DFT results

Formula & Space group & Functional & Largest atomic spin magnetic moment [Bohr magnetons] \\
\hline
iron(III) niobate & #65 & HSE06 & 4.043 \\